Compound	System	Method	Remark	Result
gaseous SnCl4(NMe3)⁺	doublet, in loosely held pieces, cation of: tetrachloro(trimethylamine)tin	ωB97X-D3(BJ)	-	smallest Sn–Cl separation 2.247 Å; Sn–N distance 4.131 Å
the gas-phase dissociative electron attachment e⁻ + Ru(C2H4)(CO)2 → Ru(CO)2⁻ + C2H4	-	CCSD(T)//ωB97X-D3(BJ)	not checked against measurements	thermodynamic energy threshold E_thr at 0 K 0.20 eV